An interstitial iron atom (Fe<sub>i</sub>) in monoclinic O<sub>2</sub>Zr in P2<sub>1</sub>/c (q = +3, 3 unpaired spins) was studied in r²SCAN + T-matrix (remark: not checked against measurements; the defect's scattering is probably a little low; a charged defect's resonance can depend on the cell's size; leaves out scattering by the defect's spin or reorientation; the host's anharmonic force constants fit less well than usual), where its minimum resonant phonon-scattering frequency, sharp or broad, from the phase shifts δ(ω) equals 3.2 THz.